cubic Mo3Si in Pm-3n, No. 223, freestanding [100]-oriented nanowire, 0.48 nm in diameter,, 6 atoms per unit cell, composition Mo4Si2 by RPBE on rescaled r²SCAN geometries (remark: this method missed its lab check on elements' work functions; counted from a Fermi level inside its gap) → electron work function 4.24 eV
supported Ag_3 cluster on a graphene sheet, best structure from the search, no reaction with the substrate by rev-vdW-DF2 (remark: the same calculation in r2SCAN+rVV10 missed its lab check; a cluster changed between flat and heaped in this method) → cluster binding energy per atom vs. separated adatoms on the surface (positive = bound) 0.93 eV, energy cost of splitting off one atom as an isolated adatom 0.98 eV, formation energy per atom with respect to bulk metal 1.66 eV, average binding energy per atom of the supported cluster, free-atom reference (positive = bound) 1.11 eV
gaseous Co(OAc)2, name: bis(acetato)cobalt by B2GP-PLYP-D3(BJ)//ωB97X-D3(BJ) (remark: not checked against measurements) → IE_v 9.85 eV, vertical electron affinity 0.50 eV
the gas-phase dissociative electron attachment e⁻ + P(vinyl) → P + C2H3⁻ by ωB97M-V//ωB97X-D3(BJ) (remark: not checked against measurements) → thermochemical reaction threshold ΔE(0 K) 3.06 eV
tetragonal MoSi2 in I4/mmm, No. 139, C11b structure, uniaxial tension along [111], all other stress components relaxed by r2SCAN meta-GGA (remark: past the first instability in r2SCAN) → length of the most stretched Si–Si bond at 18.8% tensile strain 3.241 Å, length of the most stretched Si–Si bond at 20% tensile strain 3.320 Å
gaseous WH2F⁺, triplet, cation of: fluorodihydridotungsten by ωB97X-D3(BJ) → ZPVE 0.405 eV
monoclinic HfO2 in P21/c, No. 14, complex of an O monovacancy and a H interstitial defect (V_O–H_i), charge -2, at a 4-fold site of O, C1 symmetry, atom: the defect's H, with 3 Hf and 3 O as neighbours by r2SCAN meta-GGA → single-atom spring constant k_max along the stiffest direction with all other atoms clamped 8.30 eV/Å², middle eigenvalue of the on-site force-constant matrix with all other atoms held fixed 5.33 eV/Å², minimum principal value of the onsite force-constant tensor Φii (all other atoms clamped) 2.38 eV/Å², EZP(H) − EZP(D) in the harmonic approximation 63 meV
H-terminated Si(001)-(2×1) under −1.5% in-plane strain, reaction PH3(g) + H* → PH2* + H2(g) (exchange with a surface group; the two bonds swap partners) at a surface Si atom, 2.29 nm² supercell by transition-state theory on ωB97M-V//r²SCAN+rVV10 with a CCSD(T) cluster correction (remark: not checked against measurements) → lg(r/s⁻¹) per free surface site, gas → TS, 1 Torr, 400 °C -14.3, lg(r/s⁻¹) per free surface site, gas → TS, 1 Torr, 600 °C -10.3, lg(r/s⁻¹) per free surface site, gas → TS, 1 Torr, 800 °C -7.7, lg(r/s⁻¹) per free surface site, gas → TS, 1 Torr, 1000 °C -6.0, lg(k/s⁻¹), adsorbed state → TS, at 400 °C -6.5
Y,Nb-codoped polar orthorhombic HfO2 (Pca2₁) with 6.25% Y and 6.25% Nb on the cation sites, zero external stress, random alloy modelled by one Hf28Y2Nb2O64 SQS by HSE06 hybrid DFT → average low-frequency dielectric constant at constant strain 22.2, clamped static relative permittivity along a (long axis) 19.4, static relative permittivity εr along the b axis at constant strain 24.2, low-frequency dielectric constant along [001], the polar axis, at constant strain 22.9
Ga-Zn-O in the amorphous phase (Ga:Zn at. ratio 1:5), O atom (bonded to 2 Ga and 1 Zn; 3.10 Å from the defect) at an O vacancy holding one H (charge -1; as H on metal; the missing O was bonded to 1 Ga and 2 Zn; nearest metals Zn at 1.8 Å, Zn at 2.1 Å, Zn at 2.7 Å, Zn at 2.7 Å and Ga at 2.9 Å) by HSE06 on r²SCAN geometries (remark: such values missed their lab check; a learned potential made the glass; metals trap two of the electrons, and in HSE06 such forms are almost never as stable as charge +1) → NQCC C_Q for ¹⁷O 4.74 MHz
clean Mo(110) surface, surface Mo atom (bonded to H and 10 Mo, and to C of the adsorbate; level with the adsorbate-free surface's top heavy atom; one of 4 alike) beside intact adsorbed HfCp2Me2, surface concentration Γ = 0.89 nm⁻² by PBEsol ΔSCF on r²SCAN+rVV10 geometries (remark: its lab check passed, but had no case like this; partly dissociated, with a bond stretched by over 18%; at best metastable, as a reacted form is lower) → Fermi-referenced Mo 3d5/2 XPS binding energy calibrated to a single measured peak 227.73 eV, Mo 3d5/2 CLS relative to the substrate component -0.17 eV
Ru single atom on pristine 1T-phase TiS2 monolayer, free-standing, as adsorbed by r²SCAN+rVV10 → atoms-in-molecules (AIM) charge on Ru 0.35 e, Hirshfeld magnetic moment of Ru 1.40 μ_B, net magnetic moment (spin) 2 μ_B, shortest Ru-S distance 2.25 Å, shortest Ru-Ti distance 2.77 Å